Al2PtRh (space group P4/mmm), (110) slab, 8.8 Å film by DFT-LDA -> average DOS within approximately ±0.2 eV of the Fermi level 0.298 states/eV per atom